Simulation summary

formula  symmetry  functional  formation energy [eV/atom]
TiMo  Pm-3m  WC  -0.05